Computed values

compound; symmetry; functional; remark; formation energy [eV/atom]; experiment
ordered WVS1.5Se2.5; #156; PBE+D3(BJ); -; -0.74; -
alpha-NaS; #189; PBEsol+D3; doubtful: it includes the strain energy of another functional's geometry; -0.94; formation enthalpy = -397.06 kJ/mol for Na2S2 (β, single crystal, 298.15 K)
Ba2ZrTiO6; Fm-3m; PBE; doubtful: it includes the strain energy of another functional's geometry; -3.17; -
intermetallic TiWAl2; #156; PET-MAD-S 1.6 (machine-learned potential); -; 0.04; -